DFT results

When MgV2C4O12 [C2, no. 5] is calculated with PBE+U, the largest spin moment on one atom is 1.900 μB.

When W2SSe3 [P3m1, no. 156] (-1.5% strain applied along the [1-100] axis) is calculated with PET-OMat-S+D3(BJ) (machine-learned potential), the volume is 19.2 Å³ per atom.